Simulation summary

first transition state in the aqueous cleavage of the Ge-O bond of Ge(OH)2F-OGe(OH)3 (a cluster model of GeO2) by H2O2 (keeping its O-O bond), 3 further explicit waters, etchant at 1 mol/L, associative path; at this point: Ge-O forms and H transfer / B3LYP-D4/C-PCM / length of the Ge–O bond to the leaving group 1.754 angstrom / modulus of the imaginary frequency ω$_i$ 46 cm⁻¹ / length of the partially formed Ge-O bond 2.916 angstrom / angle θ between the incipient bond and the bond to the leaving group (LG) 72 deg
Ru(0001), with a quarter layer of O in hcp hollows (2×2), O atom (bonded to 3 Ru of the surface) of adsorbed atomic O, coverage 0.99 per nm² / RPBE ΔSCF on r2SCAN+rVV10 geometries (remark: not checked against measurements; a bond of the surface opens) / XPS chemical shift of O 1s vs. O bonded to 2 H in H$_2$O(g) (adsorbate-free surface work function added) -4.70 eV
bare Cu$_2$O(111) surface, ordered monolayer of the thiol C6HF5S (R-SH → RS* + H*, R = pentafluorophenyl, H* on a surface anion) / r2SCAN+rVV10 on rev-vdW-DF2 geometries (remark: this kind of calculation missed its lab check; a non-stoichiometric surface may be more stable; at one density or more, the molecules pull a cation off the surface, and may etch it; at one density or more, includes a rearrangement of the surface) / molecular surface concentration (2.15 or 3.23, whichever has the lower energy per molecule) 2.15 molecules/nm²
amorphous Al$_2$O$_3$ surface with an OH density of 7.2 nm⁻², reaction OH* + pyrrole → NC4H4* + H2O, supercell area 1.11 nm², p$_{gas}$ = 10 Pa / transition-state theory on r2SCAN+rVV10 (remark: not checked against measurements; one patch of a glass that a learned potential made; other bonds change too; the slab has a lower form) / Arrhenius-form activation energy for release of the gaseous product from the surface at 250 °C 1.01 eV / log10 of the frequency factor for desorption of the gaseous product in s⁻¹ at 250 °C 16.4 / log10[k$_{des}$(product) (s⁻¹)] at 250 °C 6.7